DFT results

Calculations on MoGaO4 (Cmmm) with DFT (r2SCAN) yield an energy of formation of -2.04 eV/atom. With PET-OMat-S (machine-learned potential), we obtain for half-Heusler MgCuSb an energy of formation of -0.26 eV/atom. With vdW-DF3-opt1, we obtain for BaZnGa (P$\bar{6}$m2, no. 187) an energy of formation of -0.34 eV/atom. With PET-MAD-S 1.6+D3(BJ) (machine-learned potential), we obtain for FrInS$_{2}$ (C2/c, no. 15) an energy of formation of -1.17 eV/atom. Calculations on Zr$_{6}$Al$_{2}$GaN$_{3}$ (C2/m, no. 12) with hybrid DFT (HSE06) yield an energy of formation of -1.16 eV/atom. Calculations on SnMgSeTe (P63mc) with rVV10 yield an energy of formation of -0.65 eV/atom. With rSCAN, we obtain for KLi$_{2}$As (Pmmn, no. 59) an energy of formation of -0.71 eV/atom. Calculations on Na$_{2}$CaSbH (P4/mmm, no. 123) with DFT-PBEsol yield an energy of formation of -0.58 eV/atom.